Simulation summary

Compound  Symmetry  System  Method  Remark  Formation energy [eV/atom]  experimental value
Sc6SnGeS4  C2/m, #12  -  r²SCAN+D3(BJ)-ATM  -  -1.72  -
Ba3Hf3AsP5  Cm  -  MS0  doubtful: it includes the strain energy of another functional's geometry  -1.17  -
cubic La2O3  Ia-3, #206  -  LDA  doubtful: it includes the strain energy of another functional's geometry  -3.78  La2O3 (hexagonal, P-3m1): formation enthalpy = -428.7 kcal/mol (298.15 K)
InGaSe2  P-1, #2  -  PET-OMat-S (machine-learned potential)  -  -0.50  -
Ti2HfIr2CoAlGa  I212121, #24  -  r²SCAN  -  -0.65  -
IrCuO3  C2/m  -  PBEsol  -  -0.68  -
FePt4Ni4  I4/mmm, #139  -  mBEEF  doubtful: it includes the strain energy of another functional's geometry  -0.23  -
SrMgTiPt2  I-4m2, #119  -  HSE06  doubtful: it includes the strain energy of another functional's geometry  -0.79  -
Cs2ZnSnTe4  I-42m, #121  -  OFR2  doubtful: it includes the strain energy of another functional's geometry  -0.71  -
MgSb2F8  C2/m  sheet, 1 layer  PBEsol+D3(BJ)  doubtful: it includes the strain energy of another functional's geometry  -2.51  -
Mn4CoAl5  P4/mmm, #123  -  PBEsol  -  -0.31  -
Ag4CuNi4  C2/m, #12  -  PBEsol  -  0.14  -
RhPtCu4  P4/mmm  -  PET-OMat-S (machine-learned potential)  -  -0.02  -
Na4In4AsP3  P1  -  r²SCAN  -  -0.46  -
Ga4SiGeSe2  I-4, #82  -  PBEsol  -  -0.24  -
Fe5As  Cmmm, #65  -  HSE06  doubtful: it includes the strain energy of another functional's geometry  0.05  -